* interstitial C at the Σ11 (113)[1-10] symmetric tilt grain boundary in fluorite CoSi2, 1.07 solute atoms per nm²: PBEsol (remark: not checked against measurements) segregation energy from the same sort of site in bulk CoSi₂ (negative if bound) at the most stable site -0.69 eV